{"compound": "cubic Au4In7Pd", "space_group": "No. 215", "method": "r2SCAN", "mean density of states in a window of roughly ±0.4 eV centred on E_F [states/eV per atom]": 0.394, "maximum zone-centre phonon frequency ω_max of the modelled cell [1/cm]": 157.3}
{"compound": "monoclinic Ga3AlNSbAs2", "space_group": "No. 6", "method": "HISS", "mean density of states in a window of roughly ±0.4 eV centred on E_F [states/eV per atom]": 0.040, "energy of mixing ΔE_mix (reference states: Ga3AlNAs3 and Ga3AlNSb3, both in space group Pm) [meV/atom]": 27.03}
{"compound": "orthorhombic CaAgCuSi2", "space_group": "No. 22", "method": "r2SCAN", "mean density of states in a window of roughly ±0.4 eV centred on E_F [states/eV per atom]": 0.302}
{"compound": "orthorhombic NbCuZn2", "space_group": "No. 65", "method": "LDA", "mean density of states in a window of roughly ±0.4 eV centred on E_F [states/eV per atom]": 0.417}
{"compound": "monoclinic TiTa5", "space_group": "No. 10", "method": "SG4", "mean density of states in a window of roughly ±0.4 eV centred on E_F [states/eV per atom]": 1.415}
{"compound": "LaPd3Au2", "space_group": "P6/mmm", "method": "AM05", "mean density of states in a window of roughly ±0.4 eV centred on E_F [states/eV per atom]": 0.432}
{"compound": "monoclinic Pt3Ag2", "space_group": "No. 12", "method": "optB88-vdW", "mean density of states in a window of roughly ±0.4 eV centred on E_F [states/eV per atom]": 0.856}
{"compound": "Mo3W", "space_group": "Pm-3n", "method": "vdW-DF3-opt2", "mean density of states in a window of roughly ±0.4 eV centred on E_F [states/eV per atom]": 0.642}
{"compound": "tetragonal MgAgF4", "space_group": "No. 140", "method": "r2SCAN+SOC", "mean density of states in a window of roughly ±0.4 eV centred on E_F [states/eV per atom]": 0.412}
{"compound": "cubic AuPdSb", "space_group": "No. 198", "method": "OFR2", "remark": "doubtful", "mean density of states in a window of roughly ±0.4 eV centred on E_F [states/eV per atom]": 0.420}
{"compound": "trigonal In3Ga3N5As", "space_group": "No. 156", "method": "HSE06", "mean density of states in a window of roughly ±0.4 eV centred on E_F [states/eV per atom]": 0.101}
{"compound": "cubic Zr3NbO8", "space_group": "No. 215", "method": "SCAN", "mean density of states in a window of roughly ±0.4 eV centred on E_F [states/eV per atom]": 0.447}